monoclinic SrN₆ (P2₁/m), +1% uniaxial strain parallel to [100] / PBEsol / volume 14 Å³ per atom